We ran r2SCAN+U on VFe<sub>3</sub>O<sub>6</sub> in No. 12 and found that its crystal density is 4.77 g/cm3 and its E<sub>hull</sub> (compound itself excluded from the hull) is 38 meV atom⁻¹. We ran DFT-r2SCAN on WScB<sub>4</sub> in No. 65 (no spin) and found that its crystal density is 8.25 g/cm3, its energy of cohesion is 6.79 eV/atom and its DOS at E<sub>F</sub> is 0.19 per eV per atom. We ran DFT-r2SCAN on ScTa2CoB4 in Immm and found that its K<sub>0</sub> is 218 GPa. When KAg$_{3}$Mn(CN)$_{6}$ in P312 is calculated with DFT-r2SCAN, the enthalpy of formation is 0.13 eV/atom. When sodium chromite in No. 186 is calculated with DFT-PBE, the largest atomic magnetic moment is 2.34 Bohr magnetons, the μ_0M_s is 0.00 T and the energy advantage of parallel spin alignment over the best alternative arrangement is -70 meV per magnetic atom. We ran r2SCAN+rVV10 on VRbCl<sub>3</sub> in No. 194 and found that its crystal density is 3.25 g/cm3, its E<sub>hull</sub> (compound itself excluded from the hull) is -46 meV atom⁻¹ and its energy of cohesion is 3.99 eV/atom. We ran DFT-r2SCAN on KGdC<sub>2</sub>O<sub>6</sub> in No. 15 (remark: the magnetic order is undecided) and found that its magnetic moment per atom is 0.00 μ_B/atom. We ran DFT-r2SCAN on PbCs in No. 134 and found that its magnetic moment per atom is 0.00 μ_B/atom.